| Crystal | Case | Theory | Remark | Result |
|---|---|---|---|---|
| one N atom replacing one O atom in amorphous In-Ga oxide (In:Ga atomic ratio 3:1) | O site originally coordinated by two Ga at 1.81 and 1.99 Å and one In at 2.10 Å | HSE06 | a learned potential made the glass; not checked against measurements, and a related check on crystals missed; a single hole may be bound too weakly; one site in one model; includes a lasting rearrangement of the glass | effective electron–electron correlation energy U -0.86 eV |
| (001) silicon with a SiO₂ overlayer | Si dangling bond (backed by three Si, a model of the Pb1 centre) near the interface, 0.7 Å deep in Si, measured from interface 2 | HSE06 | one site in one model; this method failed its lab check | effective electron correlation energy, U_eff, of the defect in charge state 0 1.09 eV |
| N on O's site in amorphous In-Zn oxide (In:Zn = 2:1) | at an O site originally bonded to Zn at 1.90 Å, In at 2.05 Å, In at 2.08 Å | HSE06 (relaxed in HSE06) | a learned potential made the glass; not checked against measurements, and a related check on crystals missed; one site in one model; includes a lasting rearrangement of the glass | effective electron–electron correlation energy U -0.31 eV |
| peroxide defect formed by hole self-trapping (charge state +2) in a-InGaZnO₄ (cooling rate 3 K/ps) | on atoms no more than a few Å from an O site at the VB top that originally had one Ga–O bond of 1.82 Å and Zn–O bonds of 1.89 and 1.90 Å | HSE06 (relaxed in HSE06) | a learned potential made the glass; not checked against measurements, and a related check on crystals missed; one site in one model; includes a lasting rearrangement of the glass | effective electron–electron correlation energy U -0.53 eV |
| interstitial H near the interface of nitrided SiO2 on 4H-SiC(11-20) | distance to interface 2 = 3.8 Å, in a-SiO₂, CN(N) = 1 at q = +1, CN(Si) = 1 at q = -1 | HSE06 | one site in one model; its depth differs with its charge; this method missed its lab check | effective electron correlation energy, U_eff, of the defect in charge state 0 -2.59 eV |
| Al₂O₃/Si(001) interface with a nearby oxygen vacancy | defect 5.4 Å deep in amorphous Al₂O₃ from its interface (no. 1) with the top surface of (001)-oriented Si, at a site bound to 4 Al | HISS | one site in one model; not converged with the cell's size; a lower structure may be missing; the same calculation in HSE06 missed its lab check | effective electron correlation energy, U_eff, of the defect in charge state +1 -1.23 eV |
| one N atom replacing one O atom in amorphous In-Ga oxide (In:Ga atomic ratio 1:2) | O site originally coordinated by two Ga at 1.81 and 1.86 Å and one In at 2.06 Å | HISS | a learned potential made the glass; not checked against measurements, and a related check on crystals missed; a single hole may be bound too weakly; one site in one model | effective electron–electron correlation energy U 0.95 eV |
| self-trapped holes (a peroxide at charge +2) in amorphous In-Ga-Zn oxide (In:Ga:Zn = 1:4:1) | on atoms within a few Å of an O site at the top of the valence band, originally bonded to Ga at 1.90 Å, Zn at 1.91 Å, Zn at 1.98 Å | HISS | a learned potential made the glass; not checked against measurements, and a related check on crystals missed; a single hole may be bound too weakly; one site in one model; includes a lasting rearrangement of the glass | effective electron–electron correlation energy U -0.62 eV |
| oxygen vacancy near the a-SiO₂/a-InGaZnO₄ interface | distance to interface 1 = 5.6 Å, in a-SiO₂, Si coordination number 2 | HISS | one site in one model; not converged with the cell's size; the same calculation in HSE06 missed its lab check | effective electron correlation energy, U_eff, of the defect in charge state +1 0.47 eV |
| O_i in a-In-Ga-Zn-O (In:Ga:Zn = 4:1:1) | at a site where it rests at charge 0 as a peroxide ion, with O bonded to Ga at 1.94 Å, Zn at 2.11 Å, In at 2.47 Å, and O bonded to In at 2.25 Å, In at 2.29 Å | HISS | a learned potential made the glass; not checked against measurements, and a related check on crystals missed; a single hole may be bound too weakly; one site in one model | effective electron–electron correlation energy U 0.58 eV |
| N_O defect in a-In-Ga-Zn-O with a cation ratio of In:Ga:Zn = 2:1:2 | fourfold O site in the pristine host, with Zn at 2.01 Å and In at 2.08, 2.19 and 2.24 Å | HSE06 | a learned potential made the glass; not checked against measurements, and a related check on crystals missed; a single hole may be bound too weakly; one site in one model | effective electron–electron correlation energy U -0.79 eV |
| interstitial O in amorphous In-Ga-Zn oxide (In:Ga:Zn = 2:1:3) | at a site where it rests at charge 0 as a peroxide ion, with O bonded to Zn at 1.90 Å, Zn at 2.05 Å, and O bonded to Zn at 2.08 Å, Zn at 2.12 Å, In at 2.14 Å | HSE06 (relaxed in HSE06) | a learned potential made the glass; not checked against measurements, and a related check on crystals missed; one site in one model | effective electron–electron correlation energy U -0.36 eV |
| O vacancy near the interface of HfO₂/SiO₂ on Si(001) | 0.9 Å deep in a-SiO₂ on the lower Si(001) face, interface 4, 2 Si neighbours | r²SCAN | one site in one model; not converged with the cell's size; the same calculation in HSE06 missed its lab check | effective electron correlation energy, U_eff, of the defect in charge state +1 -1.12 eV |
| N on O's site in amorphous In-Ga-Zn oxide (In:Ga:Zn = 10:1:1) | at an O site originally bonded to Ga at 1.84 Å, Ga at 1.86 Å, Zn at 1.94 Å | HSE06 | a learned potential made the glass; not checked against measurements, and a related check on crystals missed; a single hole may be bound too weakly; one site in one model; includes a lasting rearrangement of the glass | effective electron–electron correlation energy U 0.04 eV |
| interstitial O₂ molecule in amorphous In-Ga-Zn oxide (In:Ga:Zn = 5:1:3) | at a void-edge site hosting molecular O₂ (S = 1) at q = 0, neither O coordinated to a metal | HSE06 | a learned potential made the glass; not checked against measurements, and a related check on crystals missed; one site in one model; includes a lasting rearrangement of the glass | effective electron–electron correlation energy U 0.52 eV |
| interface-adjacent H interstitial in the SiO₂/GaN(1-100) heterostructure | 5.7 Å into the GaN from interface 1, bonded to 1 Ga + 1 N at charge +1, bonded to 3 Ga at charge -1 | HISS | one site in one model; the H stays a proton, with its electrons on the stack's own atoms; the same calculation in HSE06 missed its lab check | effective electron correlation energy, U_eff, of the defect in charge state 0 -1.31 eV |
| oxygen vacancy near the a-Al₂O₃/a-InGaZnO₄ interface | 0.4 Å from interface 2 in a-Al₂O₃, coordinated by 2 Al and 2 In | HSE06 | one site in one model; includes a wider rearrangement of the stack; not converged with the cell's size; an unsure charge correction; a lower structure may be missing; this method missed its lab check | effective electron correlation energy, U_eff, of the defect in charge state +1 -1.58 eV |
| an interstitial O2 molecule in amorphous Ga-Zn oxide (Ga:Zn = 5:1) | at a site beside a void where it rests at charge 0 as a triplet O2 molecule, with O bonded to no metal, and O bonded to no metal | HSE06 (relaxed in HSE06) | a learned potential made the glass; not checked against measurements, and a related check on crystals missed; one site in one model | effective electron–electron correlation energy U 0.43 eV |
| N_O in a-In₂O₃ | at the position of a host O atom formerly bound to In (2.07 Å), In (2.08 Å) and In (2.14 Å) | HISS | a learned potential made the glass; not checked against measurements, and a related check on crystals missed; a single hole may be bound too weakly; one site in one model | effective electron–electron correlation energy U 0.87 eV |
| oxygen vacancy near the a-Al₂O₃/a-SiO₂ interface | distance to interface 2 = 4.5 Å, in a-SiO₂, Si coordination number 2 | HISS | one site in one model; not converged with the cell's size; the same calculation in HSE06 missed its lab check | effective electron correlation energy, U_eff, of the defect in charge state +1 -0.07 eV |
| N_O defect in a-In-Ga-Zn-O with a cation ratio of In:Ga:Zn = 5:1:6 | O site coordinated by two Zn (2.02, 2.24 Å) and two In (2.14, 2.36 Å) in the pristine host | HISS | a learned potential made the glass; not checked against measurements, and a related check on crystals missed; a single hole may be bound too weakly; one site in one model | effective electron–electron correlation energy U -0.25 eV |
| interstitial molecular O₂ in amorphous gallium zinc oxide (Ga:Zn = 1:1) | at a void-edge site hosting molecular O₂ (S = 1) at q = 0, neither O coordinated to a metal | HSE06 (relaxed in HSE06) | a learned potential made the glass; not checked against measurements, and a related check on crystals missed; one site in one model; includes a lasting rearrangement of the glass | effective electron–electron correlation energy U -0.77 eV |
| near-interfacial nitrogen vacancy in the Al₂O₃/Al₀.₂₅Ga₀.₇₅N(0001) system | Al₂O₃ on Ga-face Al₀.₂₅Ga₀.₇₅N(0001), interface 1, 1.5 Å deep in the Al₀.₂₅Ga₀.₇₅N, 1 Al + 3 Ga neighbours | TASK | one site in one model; the same calculation in HSE06 missed its lab check | effective electron correlation energy, U_eff, of the defect in charge state -1 1.04 eV; effective electron correlation energy, U_eff, of the defect in charge state -2 -0.04 eV |
| oxygen vacancy near the a-Al₂O₃/a-In₃GaZn₂O₈ interface | distance to interface 1 = 0.4 Å, in a-Al₂O₃, Al coordination number 3 | HSE06 | one site in one model; not converged with the cell's size; a lower structure may be missing; this method missed its lab check | effective electron correlation energy, U_eff, of the defect in charge state +1 -2.23 eV |